crystal; symmetry; system; theory; volume [Å³ per atom]
orthorhombic CsLuGaF7; Amm2, #38; -; SOGGA; 15
orthorhombic MgSiN2; -; (001) plane strained biaxially by +1.6%; DFT (r2SCAN); 11